Calculated properties

Crystal; Symmetry; Case; Theory; Remark; Result
SrCaBi₂B₂S₈; Cm; -; PBEsol; doubtful: two programs disagree under PBEsol; atomic volume 23 Å^3/atom
TiZn₂Sb; I4̄m2; -; HSE06; doubtful: it includes the strain energy of another functional's geometry; formation enthalpy -0.2 eV atom⁻¹
V5Pt; Cmmm; -; r2SCAN; -; atomic volume 13 Å^3/atom
Mg2CdZnO4; P4mm; -4.5% biaxial strain in the (001) plane; MACE-MPA-0+D3(BJ) (machine-learned potential); -; atomic volume 11 Å^3/atom